Calculated properties

According to TASK, a V_O–H complex near the Ge(001)/Al<sub>2</sub>O<sub>3</sub> interface (in amorphous Al<sub>2</sub>O<sub>3</sub>, 0.4 Å from interface 1, where the upper (001) face of Ge meets Al<sub>2</sub>O<sub>3</sub>) (remark: one site in one model; includes a wider rearrangement of the stack; its rebonding leaves an atom further out short of a bond; the same calculation in HSE06 missed its lab check) has a Fermi energy relative to the Ge VBM at which charge states +1 and -1 are equally stable of 0.71 eV. At the binary-encounter-Bethe (BEB) theory on G0W0 levels//ωB97X-D3(BJ) level, gaseous SeO2F2 (name: difluorodioxoselenium) (remark: not checked against measurements) shows an electron ionization (EI) cross-section peak energy of 106 eV. At the HSE06 level, Zn-site Pd in wurtzite ZnO (charge -1, spin 1/2, about Cs symmetry, nucleus: Pd with 3 O at 2.10 to 2.31 Å, part of the defect and with the most spin) (remark: transition-metal guests' couplings missed their lab check; the orbital term is left out, and may be large) shows an isotropic hyperfine constant a<sub>iso</sub> of palladium-105 of -29.4 MHz and a b(¹⁰⁵Pd) [A∥ = a + 2b] of 37.9 MHz. At the PBEsol level, the band of the Si-O stretch of OH bonded to Ru and Si (mixed with the C-C stretch of CH2 bonded to two C; 2 modes per cell) at the reacting site after the step Ru(chd)(CO)3 → Ru(chd)(CO)2* + CO (chd = 1,3-cyclohexadiene) on OH-terminated α-cristobalite SiO<sub>2</sub>(101) with 4.9 single Si-OH groups per nm² (cell area 1.6 nm²) (remark: the product may have lower forms) shows a mean internuclear distance r of the bonds taking part in the stretch of 1.658 angstrom. At the r²SCAN+rVV10 level, the ligand transfer F* + AlCl(CH3)2 → Cl* + AlF(CH3)2, which hands Cl to a top Sc atom (originally bonded to 5 F; already with 1 Cl in place of as many F) on fivefold-coordinated site on ScF<sub>3</sub>(100) (1.62 nm² surface cell) (remark: this method missed its lab check on barriers; a higher saddle may lie on the way; a lower path may exist; a more strongly bound state lies off this path; other bonds change too; the saddle covers only part of the step; the saddle may be that of another motion) shows an effective activation energy E<sub>a</sub>,eff (largest uphill climb from any state to a later one, desorption included) of 2.38 eV. According to rev-vdW-DF2, the surface reaction CH<sub>2</sub>CHCH_ads → CHCHCH_ads + H_ads on single-crystal Ir(100) has a carbon-hydrogen distance in the activated complex (bond being broken) of 1.47 angstrom, a magnitude of the TS imaginary frequency with the slab atoms held fixed of 697 cm⁻¹, a q<sub>ads</sub>(TS), net Bader charge of -0.30 e and a ZPE correction to E<sub>a</sub>,fwd of -0.08 eV. According to PBEsol on r²SCAN+rVV10 geometries, a shorted capacitor of polar (Pca21) HfO2 (111) between Ru(0001) electrodes (6 cation planes thick, hcp Ru strained to fit the film, abrupt single-domain model, polarization counted from cubic fluorite, with 1/2 O removed for each outermost cation at its top interface, polarized away from the top interface) (remark: not checked against measurements) has an internal electric field along the film normal (positive along the polarization) of 2.4 MV/cm. According to BEEF-vdW on rev-vdW-DF2 geometries, an ordered monolayer of the amine C4H11N (R-NH2 → RNH2*, R = butyl) on bare Ru(10-10) substrate (molecules packed at 3.49 per nm², 2 to a cell) (remark: not checked against measurements) has a SAM formation energy per molecule vs the unfunctionalized surface and gas-phase precursor (negative if exothermic) of -1.13 eV and a φ (uncoated substrate) of 4.95 eV. At the HSE06 level, In-site Hf paired with a native O interstitial in c-In<sub>2</sub>O<sub>3</sub> (most stable geometry for each charge state) (remark: not checked against measurements) shows a ΔE^f (q = -1, E<sub>F</sub> = E<sub>v</sub>, hydrostatic, ΔV/V<sub>0</sub> = -1.5%) of 107 meV, a ΔE^f (q = -1, E<sub>F</sub> = E<sub>v</sub>, hydrostatic, ΔV/V<sub>0</sub> = +1.5%) of -104 meV, a formation energy relative to the unstrained crystal at -2% biaxial strain in the (001) plane, most stable orientation, defect charge -1, Fermi energy at the valence band edge of 132 meV, a formation energy relative to the unstrained crystal at +2% biaxial strain in the (001) plane, most stable orientation, defect charge -1, Fermi energy at the valence band edge of -163 meV, an E<sub>form</sub>(ε = -1%) − E<sub>form</sub>(ε = 0), uniaxial σ ∥ [110], q = -1, E<sub>F</sub> = E<sub>V</sub>, lowest-energy orientation of -10 meV and an E<sub>form</sub>(ε = +1%) − E<sub>form</sub>(ε = 0), uniaxial σ ∥ [110], q = -1, E<sub>F</sub> = E<sub>V</sub>, lowest-energy orientation of -55 meV. At the non-spin-polarized r²SCAN+rVV10//rev-vdW-DF2 level, the reaction Al(CH3)I* → Al(CH3)* + I* on η2-CuAl(001) (remark: the same calculation in rev-vdW-DF2 missed its lab check; these minima needn't be the lowest) shows an E<sub>TS</sub> − E<sub>min</sub>, with min the local minimum just before the transition state of 0.261 eV and a reverse barrier from the local minimum just after the transition state of -0.019 eV. According to PBEsol ΔSCF on r²SCAN geometries, interstitial Ni in zinc-blende GaAs in F-43m (charge 0, atom: Ga with 1 Ni at 2.42 Å and 4 As at 2.44 to 2.52 Å, 2.4 Å from the defect) (remark: such values missed their lab check, which had only other elements; one k-point can split like atoms by about 0.3 eV) has a Ga 2p core-level shift relative to the perfect crystal of -0.12 eV. According to r²SCAN-D4//ωB97X-D3(BJ), the gas-phase dissociative ionization e⁻ + WO2(OtBu)2 → WO2(OtBu)⁺ + OtBu + 2 e⁻ (remark: not checked against measurements) has a thermodynamic threshold (T = 0 K) of 13.09 eV. At the PBE0-D3(BJ)//ωB97X-D3(BJ) level, loss of neutral tert-butyl on electron-impact ionization of isolated Nb(tBu)Cl<sub>4</sub>, giving NbCl<sub>4</sub>⁺ and 2 outgoing electrons (remark: not checked against measurements) shows a thermodynamic threshold (T = 0 K) of 8.87 eV. According to HSE06 ΔSCF on r²SCAN geometries, an O atom (neighbours Ga at 1.87 Å (which has 4 O), Zn at 1.94 Å (4 O), In at 2.13 Å (5 O); 2.86 Å from the defect) at an O vacancy (charge +2; the missing O was bonded to 1 In and 2 Zn; nearest metals Zn at 1.9 Å, Zn at 2.2 Å, Zn at 2.6 Å, In at 3.0 Å and In at 3.4 Å) in amorphous In-Ga-Zn oxide (In:Ga:Zn = 1:1:4) (remark: not checked against measurements; a learned potential made the glass; without the cell's charged background, about 0.2 eV higher per unit of positive charge) has a ΔE<sub>B</sub>(O 1s) with respect to the pristine-film O average of -0.28 eV. At the r2SCAN level, an O atom (neighbours Ga at 1.99 Å (which has 4 O), In at 2.16 Å (5 O), In at 2.20 Å (5 O), In at 2.28 Å (4 O); 3.99 Å from the defect) at an O vacancy (charge 0; the missing O was bonded to 3 In; nearest metals In at 1.7 Å, In at 2.0 Å, In at 2.2 Å, In at 3.2 Å and In at 3.3 Å) in amorphous In-Ga oxide (In:Ga = 2:1) (remark: not checked against measurements; a learned potential made the glass; with the core hole its sign may differ) shows an O 1s binding energy shift in the initial-state approximation, relative to the O mean in the pristine film of 0.70 eV and an O 1s binding energy shift without final-state effects, relative to the same atom in the absence of the defect of 0.57 eV. According to LAK on r²SCAN geometries, an O atom (bonded to 3 In and 1 Zn; 3.73 Å from the defect) at an O vacancy with one H 3.5 Å away (charge -1; as H on metal; the missing O was bonded to 3 In and 1 Zn; the metals nearest to the vacant site are In at 1.9 Å, In at 2.2 Å, In at 2.2 Å, In at 2.4 Å and Zn at 2.9 Å) in amorphous In-Ga-Zn oxide (In:Ga:Zn = 4:2:3) (remark: such values missed their lab check; a learned potential made the glass; it may ionize in a larger cell; metals trap two of the electrons, and in HSE06 such forms are almost never as stable as charge +1) has a NQCC C_Q for ¹⁷O of -1.62 MHz. According to HSE06, Al-site Mg paired with Al-site Zr in alpha-Al<sub>2</sub>O<sub>3</sub> in R-3c (charge +1, spin 1/2, about C1 symmetry, nucleus: O with 3 Al at 1.86 to 1.95 Å and 1 Mg at 2.10 Å, 2.71 Å from the atom with the most spin) has a smallest-magnitude principal value of the ¹⁷O hyperfine tensor of 1.03 MHz, an intermediate-magnitude principal value of the ¹⁷O hyperfine tensor of 1.08 MHz, a largest-magnitude principal value of the ¹⁷O hyperfine tensor of -10.7 MHz and an A<sub>iso</sub>^core(¹⁷O) of 3.02 MHz. At the r2SCAN level, a Bi substitutional paired with a Te substitutional in diamond cubic Si in Fd-3m (total magnetization (μB): 1 for q = +2, 0 for q = +1) (remark: one charge is never the lowest (negative U); it has rearranged away from the named sites; the pair isn't bound at some charges; one charge would lose its carrier to a band; this method missed its lab check) shows a charge-state transition level (2+/+) referenced to the VBM of -0.11 eV and a charge-state transition level (2+/+) under the CBM of 0.88 eV. According to optB88-vdW on rev-vdW-DF2 geometries, an ordered monolayer of the alcohol C18H38O (R-OH → RO* + ½ H2, R = octadecyl) on bare Au(111) substrate (remark: this kind of calculation missed its lab check; without the herringbone reconstruction) has an energetically most favorable coverage on a per-molecule basis (out of 3.92, 4.58 and 5.49) of 4.58 molecules/nm². At the HSE06 level, N-site O paired with N-site O in hexagonal BN (at the measured lattice, charge +1, spin 1/2, about Cs symmetry, nucleus: N with 3 B at 1.44 Å, 3.11 Å from the atom with the most spin) shows an isotropic ¹⁴N hfcc of 9.39 MHz, a ¹⁴N anisotropic hyperfine constant b (A∥ = a + 2b) of 1.93 MHz, an e²Qq/h (¹⁴N) of -0.15 MHz, an asymmetry of the EFG tensor of 0.08, a ∫(ρ↑ − ρ↓) dV over the atom's Voronoi cell of 0.045 electrons and a local s-channel spin population (PAW-sphere projection) of 0.003 electrons. According to HSE06 on r²SCAN geometries, an O atom (bonded to 2 In and 1 Ga; 3.87 Å from the defect) at interstitial H (charge +1; as a hydroxyl; nearest metals In at 2.6 Å, In at 2.6 Å, Ga at 2.6 Å, Ga at 2.7 Å and In at 3.0 Å) in non-crystalline In–Ga–Zn oxide with [In]:[Ga]:[Zn] = 3:2:1 (remark: such values missed their lab check; a learned potential made the glass) has a NQCC C_Q for ¹⁷O of 5.57 MHz. According to r²SCAN ΔSCF on r²SCAN+rVV10 geometries, a C atom (bonded to H, 2 C and In; one of 3 alike) of intact adsorbed InCp on bare Cu(111) (coverage 1.14 per nm²) (remark: not checked against measurements; a charge-transfer final state, so the main line may lie higher) has a core-level C 1s binding-energy shift (relative to C bonded to H, 2 C and In in gaseous InCp, after adding the adsorbate-free surface's work function) of -0.51 eV and a final-state (screening) part of the C 1s shift (relative to C bonded to H, 2 C and In in gaseous InCp, after adding the adsorbate-free surface's work function) of -1.90 eV. According to transition-state theory on r²SCAN+rVV10 with PBEsol's prefactor, a single Al atom adsorbed at an A-type, square-microfaceted step of Ti(0001) (remark: this method missed its lab check on barriers; the prefactor is assumed, and may be tenfold off) has a k<sub>ex</sub>,down per path (T = 25 °C) of 1.9e+09 s⁻¹, a k<sub>ex</sub>,down per path (T = 100 °C) of 9.1e+09 s⁻¹, a k<sub>ex</sub>,down per path (T = 250 °C) of 5.3e+10 s⁻¹ and a k<sub>ex</sub>,down per path (T = 400 °C) of 1.4e+11 s⁻¹. According to r2SCAN, N on Si's site with added H near the interface of SiO2 on Si0.75Ge0.25(001) strained to Si (3.8 Å into the Si0.75Ge0.25 from interface 1) (remark: one site in one model; the passivant doesn't stay bonded at the defect; this method missed its lab check) has a silicon-hydrogen bond length, charge state 0 of 1.477 angstrom, a ν̃_harm(Si-H), charge state 0 of 2245 cm⁻¹, a fundamental Si-H stretch frequency (anharmonic), charge state 0 of 2168 cm⁻¹, a harmonic Si–D stretching frequency, charge state 0 of 1615 cm⁻¹ and an anharmonic ν(Si-D), q = 0 of 1575 cm⁻¹. At the r²SCAN on HSE06 geometries level, Zn on Ga's site next to a vacancy of P in zinc-blende GaP in F-43m (charge +1, spin 1/2, about C3v symmetry, nucleus: Zn with 3 P at 2.30 Å, part of the defect, 4.32 Å from the atom with the most spin) (remark: this charge is never the stable one) shows a ⁶⁷Zn quadrupolar coupling constant C<sub>Q</sub> of 59.4 MHz and a ∫(ρ↑ − ρ↓) dV over the atom's Voronoi cell of 0.043 electrons. According to r²SCAN+rVV10, antipolar orthorhombic (Pbca) ZrO2 with Ge on 6.25% of the cation sites and Ti on 6.25% of the cation sites (stress-free, one quasi-random Zr28Ge2Ti2O64 cell) (remark: not checked against measurements) has a pseudocubic lattice parameter, shortest axis of 4.996 angstrom, a middle pseudocubic lattice parameter of 5.062 angstrom and a largest pseudocubic lattice parameter of 5.215 angstrom. At the PBEsol level, the band of the O-H stretch of OH bonded to Al and In (one mode per cell) at the reacting site after the step O-H* + AlMe3 → O-AlMe2* + CH4 on amorphous InGaZnO4 with 6.9 OH per nm² (1.2 nm² cell) (remark: such values missed their lab check in r2SCAN+rVV10; one small patch, and a learned potential made the glass; the product may have lower forms) shows a harmonic vibrational frequency of 3735 cm⁻¹. According to harmonic transition-state theory on optB88-vdW//rev-vdW-DF2, the reaction Ta(CH3)2(NH2)Cl2* → Ta(CH3)2(NH)Cl2* + H* on N-terminated ε-TaN(10-11) (remark: the same calculation in rev-vdW-DF2 missed its lab check on barriers; the barrier may be far too high, as the path may not begin at the reactant's lowest pose) has a log10(k<sub>rev</sub>/s⁻¹) at 300 °C, per site at unit coverages of -5.2. At the ωB97X-D3(BJ) level, the transition state of the gas-phase protolysis Ti(N(CH3)2)3Cp + HI → Ti(N(CH3)2)2CpI + HN(CH3)2 (step 2 of 2 on the singlet surface) shows an abs(ν<sub>imag</sub>) of 59 cm⁻¹ and a Hirshfeld fragment charge (first reactant) of 0.18 e. At the rev-vdW-DF2 level, the surface step Si<sub>3</sub>H<sub>8</sub>* + Cl* → SiH<sub>3</sub>SiH<sub>2</sub>SiH<sub>2</sub>* + HCl* on the Si/Ti-terminated (131) surface of C54 TiSi<sub>2</sub>, indexed with a < b < c (remark: close to its periodic image, so may depend on the cell's size; a reactant or product has no intact minimum) shows a silicon-hydrogen distance in the activated complex (bond being broken) of 2.33 angstrom, a d(H–Cl) at the transition state for the incipient bond of 1.52 angstrom, a magnitude of the TS imaginary frequency with the slab atoms held fixed of 520 cm⁻¹, a q<sub>ads</sub>(TS), net Bader charge of -1.54 e and a ZPE correction to E<sub>a</sub>,fwd of -0.09 eV. According to r2SCAN, migration of the F interstitial in Ta<sub>2</sub>AlC in P6<sub>3</sub>/mmc (at the energy maximum along the (001) in-plane migration path, 2 Al and 1 Ta around F) has a lower vibrational energy ħω of F perpendicular to the migration path (host atoms fixed) of 33 meV and an energy ħω of the higher of the two F modes transverse to the diffusion path (frozen lattice) of 39 meV. According to HSE06, Hf-site La paired with Hf-site W in baddeleyite-type HfO<sub>2</sub> (charge -2, spin 3/2, about C1 symmetry, nucleus: Hf with 7 O at 2.01 to 2.25 Å, 3.87 Å from the atom with the most spin) (remark: hardly checked against measurements for such a metal; the isotropic part lacks core polarization) has an isotropic component of the ¹⁷⁷Hf hyperfine tensor of 5.06 MHz and an axial part (A∥ − A<sub>iso</sub>)/2 of the ¹⁷⁷Hf hyperfine tensor of -0.33 MHz.